{"formula": "CaMg4Zn2", "sg": "P42/mnm", "xc": "r²SCAN+rVV10", "weighted surface energy γ̄ (Wulff shape) [J/m2]": 0.88, "flatness of the equilibrium crystal habit": 1, "Wulff shape elongation": 1.05, "particle sphericity from the Wulff construction": 0.97, "formation energy E_f of 5 nm NPs [eV atom⁻¹]": 0.039}
{"formula": "monoclinic yttrium hafnium oxide (Y3HfO6)", "sg": "P2_1/m, no. 11", "xc": "DFT-PBEsol", "density ρ [g/cm3]": 7.01, "energy relative to competing phases [meV/atom]": 167, "D(E_F) [per eV per atom]": 0.08}
{"formula": "orthorhombic gadolinium bismuth selenide (GdBiSe3)", "sg": "Pnma, no. 62", "xc": "DFT (r2SCAN)", "density ρ [g/cm3]": 7.35, "energy relative to competing phases [meV/atom]": 53, "cohesive energy per atom [eV atom⁻¹]": 4.01}
{"formula": "tetragonal tin germanide (SnGe3)", "sg": "P-4m2, no. 115", "xc": "DFT-PBEsol", "bulk modulus B_0 [GPa]": 58}
{"formula": "CrP3O9", "sg": "Cc", "case": "(001) surface", "xc": "r²SCAN+U+rVV10", "remark": "may be polar", "γ_surf [J/m2]": 1.31}
{"formula": "Pd4Se", "sg": "P-421c", "xc": "DFT (r2SCAN)", "V/N [Å^3/atom]": 15.8}
{"formula": "Cu2HgSiTe3S", "sg": "Cm", "xc": "hybrid DFT (HSE06)", "theoretical lowest direct bandgap [eV]": 0.91, "theoretical electronic band gap E_g with SOC included [eV]": 0.68}
{"formula": "monoclinic In2Li2GeSe6", "sg": "Cc, no. 9", "case": "(010) face", "xc": "HSE06, as a correction to r²SCAN+rVV10", "remark": "a learned potential puts a cut that couldn't be used 0.07 J/m² lower", "IP (HSE06, most stable facet) [eV]": 6.60, "depth of the HSE06 conduction band minimum below the vacuum level [eV]": 4.44}
{"formula": "rhombohedral Zn4SeS3", "sg": "R3m, no. 160", "xc": "G0W0 from r²SCAN (with r²SCAN's spin-orbit coupling added)", "smallest direct bandgap in single-shot GW (G₀W₀) with spin–orbit effects [eV]": 2.99, "lowest direct bandgap relative to the fundamental bandgap (one-shot GW with spin-orbit interaction) [eV]": 0.00}
{"formula": "hexagonal copper silicide (Cu3Si)", "sg": "P6_3/mmc, no. 194", "case": "C interstitial defect", "xc": "DFT (r2SCAN)", "C binding energy (one added atom) [eV]": -3.02, "relaxation volume Ω_rel of an interstitial carbon atom [Å3]": 9.1, "C-induced change in net cell magnetic moment (one atom added) [μB]": 0.00}
{"formula": "orthorhombic aluminum niobium oxide (AlNbO4)", "sg": "Pbcn, no. 60", "xc": "hybrid DFT (HSE06)", "theoretical lowest direct bandgap [eV]": 4.35}
{"formula": "tetragonal intermetallic Pd8Al21", "sg": "I4_1/a, no. 88", "case": "H interstitial defect", "xc": "DFT (r2SCAN)", "H binding energy (one added atom) [eV]": -0.77, "relaxation volume Ω_rel of an interstitial hydrogen atom [Å3]": 3.5, "H-induced change in net cell magnetic moment (one atom added) [μB]": 0.00}